Simulation summary

- bond scission of adsorbed Al(CH3)3Cl that gives Al(CH3)2Cl* and CH3* on the Al-terminated (10-11) surface of Ni2Al3: rev-vdW-DF2 (remark: this method missed its lab check; no saddle, as the path falls straight to the products) energy barrier of the proposed pathway from the adsorbed reactant 0.10 eV
- H transfer to the surface (SiH2Cl2* → SiHCl2* + H*) on the Si-terminated NbSi2(10-12) slab with a preadsorbed I layer of 5.2 atoms nm⁻², 1.53 nm² cell: rev-vdW-DF2 (remark: this method missed its lab check on clean surfaces' barriers; the surface itself rearranges; the layer rearranges into a higher form than its reference, and a lower one may exist; the barrier may be far too high, as the top wasn't joined to the reactant; no saddle, as the path falls straight to the products) energy barrier of the proposed pathway from the adsorbed reactant 0.39 eV
- WO2(ads) → WO(ads) + O(ads) on tetragonal WSi2(112) (Si termination, O precoverage 12.1 nm⁻²), 1.24 nm² cell: rev-vdW-DF2 (remark: this method missed its lab check on clean surfaces' barriers; the surface itself rearranges; the layer rearranges into a higher form than its reference, and a lower one may exist; an adsorbed state may be short-lived; may include a further rebuilding of the surface; no saddle, and the path may rise further) energy barrier of the proposed pathway from the adsorbed reactant 2.07 eV
- reaction Mo(CH2CHCH2)Cp(CO)2* → MoCp(CO)2* + CH2CHCH2* on Mo(110) precovered with 9.1 NH per nm², 1.75 nm² cell: rev-vdW-DF2 (remark: this method missed its lab check on clean surfaces' barriers; the layer has a lower arrangement that the search missed; the layer rearranges into a higher form than its reference, and a lower one may exist; the barrier may be far too high, as the top wasn't joined to the reactant; no saddle, as the path falls straight to the products) energy barrier of the proposed pathway from the adsorbed reactant 0.26 eV, maximum energy along the proposed reaction path, relative to the gas-phase reactant -2.77 eV
- Zn(C2H5)(acac)* → Zn(C2H5)* + acac* on Co(0001), acac: acetylacetonate: r2SCAN+rVV10//rev-vdW-DF2 (remark: the same calculation in rev-vdW-DF2 missed its lab check; a bond is so stretched that an adsorbate may be little more than its pieces; the path may not begin at the reactant's pose; no saddle, as the path falls straight to the products; the top lies below the separated reactants or products) energy barrier of the proposed pathway from the adsorbed reactant -0.02 eV
- reaction Sc(Me-amd)Cp2* → Sc(Me-amd)(Cp)* + (Cp)* on Al/Sc-terminated Al3Sc(111), Me-amd: N,N'-dimethylacetamidinate: optB88-vdW//rev-vdW-DF2 (remark: the same calculation in rev-vdW-DF2 missed its lab check; no saddle, as the path falls straight to the products) energy barrier of the proposed pathway from the adsorbed reactant 0.11 eV, maximum energy along the proposed reaction path, relative to the gas-phase reactant -1.21 eV
- reaction Ni(iPr-dad)2* → Ni(iPr-dad)* + iPr-dad* on Al/Ni-terminated NiAl(110) precovered with 12.2 Al per nm², 1.64 nm² cell, iPr-dad: 1,4-diisopropyl-1,4-diazabutadiene: rev-vdW-DF2 (remark: this method missed its lab check on clean surfaces' barriers; the barrier may be too high, as the path starts above the reactants' lowest state; no saddle was found on the path) energy barrier of the proposed pathway from the adsorbed reactant 1.69 eV, maximum energy along the proposed reaction path, relative to the gas-phase reactant 0.51 eV
- the reaction TiCpCl3* → Ti(cyclo[CCHCHCHCH])Cl3* + H* on Si-terminated C54-TiSi2(111) precovered with 13.9 H per nm², 1.36 nm² cell: r2SCAN+rVV10//rev-vdW-DF2 (remark: the same calculation in rev-vdW-DF2 missed its lab check on clean surfaces' barriers; the surface itself rearranges; the layer rearranges into a higher form than its reference, and a lower one may exist; may include a further rebuilding of the surface; no saddle was found on the path) energy barrier of the proposed pathway from the adsorbed reactant 1.52 eV, maximum energy along the proposed reaction path, relative to the gas-phase reactant 0.92 eV, E_max(covered) − E_max(clean) along the proposed path, each referenced to the gas 0.49 eV